Computed values

1. O-site N dopant in low-density a-InGaZnO4 (5.53 g/cc), on a host O site, original nearest neighbours Ga (1.81 Å), Ga (1.90 Å) and In (2.14 Å): HSE06 (remark: a learned potential made the glass; not checked against measurements, and a related check on crystals missed; a single hole may be bound too weakly; one site in one model) defect correlation energy U_eff 0.77 eV